Te2Se2O3 (space group P-62c) by r²SCAN+rVV10 → ΔH_f -0.5 eV/atom
Sn (space group P-4m2) by r²SCAN+rVV10 → ΔH_f 0.1 eV/atom; vs lab value: Sn (grey, Fd-3m): formation enthalpy = -2.1 kJ/mol (298 K)
Bi2FePdO6 (space group P21/c) by r²SCAN+U+rVV10 → ΔH_f -1.2 eV/atom
Er2NiAs2 (space group P63/mmc) by DFT (r2SCAN) → ΔH_f -1.4 eV/atom
NaCrP2S6 (space group Fdd2) by DFT (r2SCAN) → ΔH_f -0.7 eV/atom
Fe11O16 (space group P2/m) by r²SCAN+U → ΔH_f -1.6 eV/atom
ScTa3 (space group Pm) by DFT (r2SCAN) → ΔH_f 0.2 eV/atom
Ca2Gd2O5 (space group C2/m) by DFT (r2SCAN) → ΔH_f -3.4 eV/atom